* orthorhombic Ti2AlGe3 in Amm2, spin-orbit: if heavy: DFT (r2SCAN) phonon-limited resistivity at 300 K along the best direction in r2SCAN, with any correction for spin-orbit coupling 13.92 μΩ cm, ratio of the highest to the lowest resistivity by direction in r2SCAN, with any correction for spin-orbit coupling 2.88, phonon-limited resistivity at 77 K by Ziman's formula 2.54 μΩ cm, rise of the phonon-limited resistivity with temperature at 300 K in r2SCAN, with any correction for spin-orbit coupling 0.389 % per K, Drude lifetime of the electrons at 300 K in r2SCAN, with any correction for spin-orbit coupling 21.2 fs, plasma energy in r2SCAN, with any correction for spin-orbit coupling 3.15 eV
* tetragonal InGa3N4 in I-42m, carriers: electrons: PBEsol, with HSE06's band energies electron mobility from full matrix elements, along the best axis 2500 cm²/(V s), electron mobility in the basal plane, where the crystal is tetragonal, trigonal or hexagonal 2500 cm²/(V s), electron mobility along c, where the crystal is tetragonal, trigonal or hexagonal 2300 cm²/(V s), weighted electron mobility, the mobility times the density-of-states mass to the power 3/2 160 cm²/(V s), momentum relaxation time of electrons 230 fs, size of the Seebeck coefficient with 10¹⁸ electrons per cm³, by that model 220 μV/K
* Fe2Ni in P-3m1: DFT (r2SCAN) net moment 2.13 μB/atom
* orthorhombic Cs2Zn3Se4 in Ibam, temperature: 900, bands: hse06, carriers: electrons, doping: 19: perturbation theory (r2SCAN) electronic permittivity, as AMSET was given it 4.8
* tetragonal ZnBeTe2 in P-4m2: G0W0 with spin-orbit coupling computed band gap 2.71 eV
* tetragonal KNaAl2Te4 in P4/mcc: r2SCAN+rVV10 density 4.32 g/cm³, energy above competing phases 1 meV/atom, cohesive energy 3.33 eV/atom
* trigonal SrOs2O6 in P-31m: DFT (r2SCAN) shear modulus 41 GPa, Young's modulus 110 GPa
* cubic ErPd2In in Fm-3m: r2SCAN+rVV10 bulk modulus 126 GPa
* Cs4ZnSnSb2Te2 in Pccm, temperature: 300: DFT (r2SCAN) lattice thermal conductivity in its best direction at 300 K by the Boltzmann equation in r2SCAN 0.89 W/(m K), mean lattice thermal conductivity with one isotope of each element at 300 K by the Boltzmann equation in r2SCAN 0.55 W/(m K), share of the heat-carrying phonons' scattering that is by four-phonon collisions at 300 K by the Boltzmann equation in r2SCAN 10.9 %, free path beyond which half of the heat is carried at 300 K by the Boltzmann equation in r2SCAN 15.3 nm, lattice thermal conductivity along a at 300 K by the Boltzmann equation in r2SCAN 0.41 W/(m K), lattice thermal conductivity along b at 300 K by the Boltzmann equation in r2SCAN 0.32 W/(m K)
* trigonal Rb3Au3Zn4 in P-3m1: DFT (r2SCAN) energy of formation -0.24 eV/atom
* cubic GeSi15C16 in I-43m: hybrid DFT (HSE06) density 3.43 g/cm³, energy above competing phases 27 meV/atom
* tetragonal GaSe in I4/mcm: r2SCANh computed band gap 0.68 eV; vs experiment: GaSe (layered): band gap = 2.05 eV